Calculated properties

compound & symmetry & functional & shear modulus [GPa] & Young's modulus [GPa] \\
\hline
InKO₂ & P6₃/mmc & r2SCAN & 53 & 134 \\
W4CoSi2 & Cmmm & r2SCAN & 144 & 372 \\
TlPdAc & P6̄2m & r2SCAN & 23 & 62 \\
Ir₃Sc₅ & P6₃/mcm & r2SCAN & 30 & 82 \\